Computed values

Calculations on Mn3Pt2Fe3 (space group R-3m) with MS0 (remark: not the ground state) yield a theoretical bandgap energy of 0.0 eV.
With DFT-HSE06, we obtain for Mg3Y3PtCuAl (space group P-6) a theoretical bandgap energy of 0.0 eV.